{"compound": "clean Cu(111) surface", "system": "reaction Hf(MeCp)2Me(OMe) → Hf(MeCp)2(OMe)* + Me* (Hf(MeCp)2Me(OMe) = methoxo(methyl)bis(methylcyclopentadienyl)hafnium) at a full inhibitor layer of acetic acid (bound by AcOH → C2H3O2* + ½ H2; 6.7 per nm²), less one molecule per cell,, 1.48 nm² periodic slab model", "method": "r2SCAN+rVV10", "remark": "an unconfirmed saddle; the inhibitors move aside, over an unknown barrier", "Bader net atomic charge of the reacting Cu at the saddle point [e]": 0.17, "Bader net atomic charge of the reacting Hf at the saddle point [e]": 2.13, "Bader net atomic charge of the reacting C at the saddle point [e]": -0.36}